Calculated properties

When SnSe:Na ([Na] = 10^18.7 cm⁻³, growth temperature 425 °C, anion share 1) is calculated with VASP (PBEsol with hybrid band edges), the log10 of the holes per cm³ is 18.88, the acceptor level is 0.00163 eV, the log10 of the compensating charge per cm³ is 13.14, the log10 of the solubility per cm³ is 19.86 and the supersaturation is -0.312 eV.
We ran r²SCAN on intermetallic RhAuZn2 (space group P4/mmm) and found that its net magnetic moment is 0.00 μB per atom.
We ran r²SCAN on intermetallic Co2Ni3Al4 (space group P-31m) (remark: the magnetic order is undecided) and found that its net magnetic moment is 0.03 μB per atom.
We ran r²SCAN on CuZnP (space group Pnma) and found that its calculated band gap is 0.00 eV.
We ran PBE barriers and bonds in kinetic Monte Carlo on Au on Pd(100) at +2% strain, at 280 K and 0.001 ML/s and found that its log10 of the islands per cm² is 12.78 and its seed left bare at 1 ML is 2.43 %.
When intermetallic NdNiIn (space group P-62m) is calculated with r²SCAN, the formation energy is -0.50 eV per atom.
When an intermetallic TiOs2Ga2(001) slab (space group I4/mmm) is calculated with PET-MAD, on a structure that it relaxed and DFT didn't, the adsorption energy of H by a learned potential, which relaxed the structure is -0.01 eV, the adsorption energy of N by a learned potential, which relaxed the structure is 0.82 eV and the adsorption energy of H less that of N by a learned potential, which relaxed the structure is -0.82 eV.
We ran r²SCAN on MgInZr4N3 (space group P3m1) and found that its calculated band gap is 0.00 eV.